DFT results

| formula | symmetry | case | theory | remark | result |
|---|---|---|---|---|---|
| CH3-terminated amorphous SiO2 (4.1 Si-CH3 nm⁻²) | - | N atom (in a molecule with no bond to the surface; bonded to 2 N) of intact adsorbed benzotriazole, surface coverage 0.69 nm⁻² | HSE06 ΔSCF on r2SCAN+rVV10 geometries | not checked against measurements; one small patch, and a learned potential made the glass | core-level N 1s binding-energy shift (relative to N bonded to 2 N in gaseous benzotriazole) -1.28 eV |
| SiO2 on Si3N4 | - | N atom (bonded to 3 Si at 1.71 to 1.74 Å; 4.6 Å from the defect's centre; 1.8 Å into the amorphous Si3N4 from the interface) at an O vacancy (charge 0; 1.4 Å into the amorphous SiO2 from the interface) in a stack | r2SCAN ΔSCF on HSE06 geometries | atoms' shifts narrowly missed their lab check; one small model of the interface; atoms move off their sites | core-level shift (CLS) of N 1s from its mean binding energy inside the pristine (defect-free) amorphous Si3N4 -0.12 eV |
| HfO2 (amorphous, 6.7 surface OH per nm²) | - | N atom (bonded to 2 C and Zr, and to Hf of the surface) of intact adsorbed Zr(NMe2)4, surface coverage 0.84 nm⁻² | r2SCAN ΔSCF on r2SCAN+rVV10 geometries | not checked against measurements; one small patch, and a learned potential made the glass; at best metastable, as a reacted form is lower; a bond of the surface opens | ΔBE(N 1s) relative to N bound to 2 C and Zr in Zr(NMe2)4(g) -0.03 eV; initial-state effect on the N 1s XPS shift from N bound to 2 C and Zr in the free Zr(NMe2)4 molecule 0.80 eV; final-state (screening) part of the N 1s shift (relative to N bonded to 2 C and Zr in gaseous Zr(NMe2)4) -0.83 eV |
| wurtzite AlN | P63mc | Si on Al's site, charge -1, atom: N with 1 Si at 1.80 Å and 3 Al at 1.86 to 1.98 Å, 1.8 Å from the defect | PBEsol ΔSCF on r2SCAN geometries | such values missed their lab check | ΔBE(N 1s) vs. defect-free bulk -0.57 eV |
| adsorbate-free Ru (0001) facet | - | N atom (bonded to H, C and N, and to Ru of the surface) of intact adsorbed benzotriazole, surface coverage 0.99 nm⁻² | RPBE ΔSCF on r2SCAN+rVV10 geometries | not checked against measurements | core-level N 1s binding-energy shift (relative to N bonded to H, C and N in gaseous benzotriazole, after adding the adsorbate-free surface's work function) -1.53 eV |
| wurtzite GaN | P63mc | P on N's site, charge 0, atom: N with 4 Ga at 1.93 to 1.95 Å, 3.3 Å from the defect | PBEsol ΔSCF on r2SCAN geometries | such values missed their lab check | ΔBE(N 1s) vs. defect-free bulk -0.06 eV |
| Si(100)-p(2×2) (clean, buckled dimers) | - | N atom (bonded to 2 H and C, and to Si of the surface) of intact adsorbed tBuNH2, surface coverage 0.85 nm⁻² | r2SCAN ΔSCF on r2SCAN+rVV10 geometries | not checked against measurements | core-level N 1s binding-energy shift (relative to N bonded to 2 H and C in gaseous tBuNH2) 1.45 eV; initial-state part of the N 1s shift (relative to N bonded to 2 H and C in gaseous tBuNH2) 4.01 eV; final-state (screening) part of the N 1s shift (relative to N bonded to 2 H and C in gaseous tBuNH2) -2.56 eV |
| SiO2 on the polar planes of GaN | - | N atom (bonded to 4 Ga at 1.90 to 2.05 Å; 5.2 Å from the defect's centre; 0.8 Å into the GaN from the interface at the N face (000-1) of GaN) at an N vacancy (charge +1; 5.9 Å into the GaN from the interface at the N face (000-1) of GaN) in a stack | HSE06 ΔSCF | atoms' shifts narrowly missed their lab check; one small model of the interface | ΔBE(N 1s) vs. the interior average of defect-free GaN 0.20 eV |
| β-Si3N4 | - | P_{Si}, charge -1, atom: N with 2 Si at 1.74 Å and 1 P at 1.77 Å, 1.7 Å from the defect | PBEsol ΔSCF on r2SCAN geometries | such values missed their lab check | N 1s XPS chemical shift vs. the equivalent site in the defect-free crystal -0.52 eV; N 1s XPS chemical shift vs. the mean of all nitrogen sites in the defect-free crystal -0.43 eV |
| Al2O3(0001) (α phase, clean surface) | - | N atom (bonded to 3 C, and to Al of the surface) of intact adsorbed NMe3, surface coverage 0.73 nm⁻² | HSE06 ΔSCF on r2SCAN+rVV10 geometries | not checked against measurements | core-level N 1s binding-energy shift (relative to N bonded to 3 C in gaseous NMe3) 1.30 eV |
| hydroxylated (0001) slab of hexagonal La2O3 (OH coverage: 10.0 nm⁻²) | - | N atom (in C6H18HfN3; bonded to 2 C and Hf; accepting an H bond from O; one of 3 alike) of the adsorbed product of the step O-H* + Hf(NMe2)4 → O-Hf(NMe2)3* + HNMe2, surface coverage 0.83 nm⁻² | HSE06 ΔSCF on r2SCAN+rVV10 geometries | not checked against measurements; one of several forms of this termination; the surface is metastable, as it has a lower form; the product may have lower forms; a little less sure, as it converged slowly | ΔEB(N 1s) vs. N bonded to 2 C and 1 Hf in Hf(NMe2)4(g) -1.99 eV |
| 4H-SiC | P6_3mc | (P_{C}–N_{i}) defect complex, 4H polytype, charge 0, on the C site with 4 Si at 1.88 to 1.90 Å, atom: N with 1 C at 1.44 Å and 3 Si at 1.65 to 2.06 Å, part of the defect | r2SCAN ΔSCF | such values missed their lab check | N 1s BE shift referenced to the nitrogen-on-carbon defect with charge +1 -2.69 eV; N 1s BE shift due to initial-state effects, relative to the N-on-C defect at q = +1 -2.78 eV; N 1s XPS shift due to final-state effects (referenced to nitrogen substituting for carbon in the +1 charge state) 0.09 eV |